Simulation summary

the gas-phase reaction BiEtCl2 → BiCl2 + Et / CCSD(T)//PBE0-D3(BJ) (remark: not checked against measurements) / ΔH_diss(298 K) of the bond: 205.7 kJ mol⁻¹
Al2 Cu1 [I4/mcm], freestanding (110) thin film (t = 0.57 nm), atomic layers: 5, termination: Al on both faces, as-cut spacing to next Al layer: 1.35 Å, adsorbate: ordered Cl on top face, coverage: 4.9 atoms/nm² / RPBE on rescaled r2SCAN geometries (remark: not checked against measurements) / chlorine adsorption energy ΔE_ads per adatom (referenced to ½ Cl2, negative if favorable, without zero-point correction): -2.21 eV
the aqueous oxidation of the Si-Si bond of SiH(SiH3)2-SiH3 (a cluster model of silicon) by Cl2, 3 further explicit waters, etchant at 1 mol/L, one-step oxidation / ωB97M-V/SMD//B3LYP-D4 (remark: this method missed its lab check) / overall free-energy barrier ΔG‡ (25 °C, largest climb from the reactants or any earlier minimum): 99.1 kJ mol⁻¹ / log10 of the reaction rate per bond in 1/s from the Eyring equation at 25 °C with 1 M etchant: -4.6 / dilute-limit log k at 25 °C (k = second-order Eyring rate constant per bond in M⁻¹ s⁻¹): -4.6
a (001) superlattice of perovskite SrTiO3 and BaTiO3, 1 and 3 cation planes in turn, stress-free, space group Cm, pseudocubic axes a ≤ b, single domain at 0 K and fixed strain / PBEsol (remark: the same calculation in r2SCAN+rVV10 missed its lab check; functionals disagree over twofold along one direction; the cell is polar, so this may be a frozen ferroelectric's response; omits the quantum motion that keeps real SrTiO3 non-polar) / lowest eigenvalue of ε(0): 44.7 / principal static dielectric constant ε2 (ε1 ≤ ε2 ≤ ε3): 86.5 / largest eigenvalue of the static dielectric tensor: 96.5
ordered Si0.5Ge0.5 [F-43m], knocked-on germanium atom, struck atom bonded to 4 Si, 17.2 eV transferred, single event, 144 atoms per cell, 0 K, initial momentum along [0.32 -0.48 1], 26° off the direction to a bonded atom, Si lying 2.2 Å downrange at a lateral offset of 1.1 Å / r2SCAN molecular dynamics / primary knock-on atom (PKA) kinetic energy Ek at a simulation time of 6.35 fs: 15.78 eV / primary knock-on atom (PKA) kinetic energy Ek at a simulation time of 8.08 fs: 14.83 eV / primary knock-on atom (PKA) kinetic energy Ek at a simulation time of 11.75 fs: 12.17 eV / primary knock-on atom (PKA) kinetic energy Ek at a simulation time of 18.13 fs: 7.88 eV / primary knock-on atom (PKA) kinetic energy Ek at a simulation time of 27.59 fs: 5.49 eV / primary knock-on atom (PKA) kinetic energy Ek at a simulation time of 40.4 fs: 4.22 eV
thermal ALD of Ru on Ru(0001) from Ru(cymene)(chd), then O2, doses: 10 Pa for 2 s then 100 Pa for 10 s, with 5 s purges, chd: 1,3-cyclohexadiene, cymene: p-cymene / a mean-field microkinetic model on r2SCAN+rVV10//rev-vdW-DF2 (worse than guessing on published processes) (remark: this model missed its lab check; the model has no sink for the precursor's carbon, so any that stays limits growth; self-limited growth) / net Ru deposition per ALD cycle at 400 °C: 2.0 atoms/nm²
the transition state of the gas-phase reaction Al(CH3)3 + Si(NH2)4 → Al(NHSi(NH2)3)(CH3)2 + CH4, singlet path; second reactant: a molecular model of an amino group; surface modeled: silicon nitride / ωB97X-D3(BJ) / incipient H–C bond distance: 1.44 Å / Mayer bond index for the forming H-C bond: 0.44
a-TiO2 with an OH site density of 4.1 sites/nm², MoO2Cl2 adsorbed on a full inhibitor layer of trimethoxy(propyl)silane (bound by Si(nPr)(OMe)3 + H* → SiC5H13O2* + CH4O; 2.0 per nm²), simulation cell cross-section 1.46 nm² / rev-vdW-DF2//r2SCAN+rVV10 (remark: not checked against measurements; one patch of a glass that a learned potential made) / molecular E_ads, negative for exothermic adsorption: -1.16 eV
coherent epitaxial Co film on Pd(110) / r2SCAN+rVV10 / misfit strain εm, fcc (110) reference at equal volume per atom (tensile positive): 11.8 %
amorphous SiO2, reaction Si-O + H2S → Si-SH + H-O of one molecule with one Si-O bond, at one 1.63 Å bond picked for a low transition state, with the attacked Si bonded to 4 O, and the leaving O to 2 Si at an angle of 117° to the bond / transition-state theory on r2SCAN+rVV10 (remark: not checked against measurements; a learned potential made the glass; no tunnelling or back reaction) / log₁₀(k0/s⁻¹) at 25 °C, with the zero-point term absorbed into the prefactor k0: 13.9 / decadic logarithm of the rate coefficient in s⁻¹ for a molecule in the site neighbouring the bond at 400 °C: 2.7 / log10(r/s⁻¹) for the per-bond rate r at 400 °C and an equilibrium gas pressure of 1 bar: -3.3 / log₁₀(k0/s⁻¹) at 400 °C, with the zero-point term absorbed into the prefactor k0: 13.1 / decadic logarithm of the rate coefficient in s⁻¹ for a molecule in the site neighbouring the bond at 900 °C: 6.9 / log10(r/s⁻¹) for the per-bond rate r at 900 °C and an equilibrium gas pressure of 1 bar: 0.5
monoclinic HfO2 [P21/c], niobium incorporated on the hafnium sublattice (NbHf), total magnetic moment 0 μB for q = +1 and 1 μB for q = 0 / r2SCAN (remark: from an extrapolated curve; such barriers missed their lab check, and real ones can be far lower) / classical thermal barrier for electron capture from the 1D configuration-coordinate model, starting charge state +1: 0.12 eV
an adlayer of CH3O on Mo(110), 1.12 nm² cell / rev-vdW-DF2 / work function at a coverage of 0.9 per nm²: 4.36 eV / mean atoms-in-molecules (Bader) net charge per adsorbate at 0.9 per square nanometre: -0.62 e / work function at a coverage of 3.6 per nm²: 3.28 eV / mean atoms-in-molecules (Bader) net charge per adsorbate at 3.6 per square nanometre: -0.66 e / work function at a coverage of 5.3 per nm²: 2.76 eV / mean atoms-in-molecules (Bader) net charge per adsorbate at 5.3 per square nanometre: -0.67 e
wurtzite GaN alloyed with Sc at 8.33% of the cation sites, (0001) thin film under +1% biaxial strain, one quasirandom Ga44Sc4N48 supercell / PBEsol (remark: not checked against measurements) / kt^2: 3.6 %
alpha-Al2O3, hydrogen at an interstitial site neighboring magnesium incorporated on the aluminum sublattice (H(i)–Mg(Al)), charge -1, spin 1/2, about C3 symmetry, nucleus: Mg with 1 H at 1.90 Å and 6 O at 1.99 to 2.07 Å, part of the defect, 1.9 Å from the atom with the most spin / r2SCAN on HSE06 geometries (remark: this charge is never the stable one; the isotropic part lacks core polarization) / A_iso(²⁵Mg): 2.12 MHz / axial component b of the ²⁵Mg hyperfine tensor (A∥ = A_iso + 2b): -1.00 MHz
superlattice of alternating rutile TiO2 and HfO2 layers in the (110) orientation, repeat unit of 1 then 1 cation planes, zero applied stress, Pm symmetry, ideal rutile parent-cell axes, a ≤ b / PBEsol on r2SCAN+rVV10 geometries (remark: not checked against measurements) / mean Ti Born charge Z* parallel to a: 5.12 e / mean titanium dynamical effective charge along the b axis: 5.12 e / average dynamical effective charge of titanium in the c direction: 6.80 e / mean Hf Born charge Z* parallel to a: 5.78 e / mean hafnium dynamical effective charge along the b axis: 5.78 e / average dynamical effective charge of hafnium in the c direction: 6.16 e
Ga1 In1 O4 Zn1 [P2/m], nitrogen incorporated on the oxygen sublattice neighboring aluminum incorporated on the gallium sublattice (NO–AlGa), Ga and Zn ordered in rows, charge +2, C1 but nearly Cs symmetry, local vibrational mode: the 2nd highest of 4 found about its light atoms / HSE06 at r2SCAN's lattice (remark: its lab check passed, but had no case like this; the defect has a further local mode, which wasn't calculated) / harmonic vibrational wavenumber: 793 cm-1